First-principles data

Formula  Symmetry  Theory  Density [g/cm³]  States at Fermi level [per eV per atom]
NaB2P2  Pmm2  GGA-PBEsol  2.09  0.25